First-principles data

Q: What does MACE-MPA-0+D3(BJ) (machine-learned potential) give for BaZrAs2O8 (space group P-3)?
A: The enthalpy of formation is -2.34 eV/atom.

Task: estimate the r2SCAN+D3(BJ)-ATM result for Sc₄N₂O₃ (space group C2/m, no. 12).
Answer: computed energy gap 2.28 eV

Q: What does B3PW91 give for SrCO3 (space group Imm2)?
A: The computed E_g^dir is 7.016 eV.

Q: What does PET-MAD-S 1.6 (machine-learned potential) give for Cs2Cd2BrCl5 (space group Cm)?
A: The wavenumber of the lowest-lying optical phonon at the Brillouin zone centre (negative if imaginary) is 38.15 cm^-1.